Calculated properties

| Compound | Case | Functional | Remark | Defect formation energy for electrons exchanged with the electrode Fermi level, with respect to N2 and O2 molecules [eV] |
|---|---|---|---|---|
| N_O in a stack of (010)-oriented m-HfO2 between (001)-oriented TiN electrodes with an O excess of 7.5 nm⁻² | 1.5 Å from the outermost atomic plane of the electrode at interface 1, coordinated by 1 Hf and 1 Ti, 9.4×10¹³ cm⁻² | DFT-PBEsol | one site in one model; includes a wider rearrangement of the stack; not checked against measurements | 3.63 |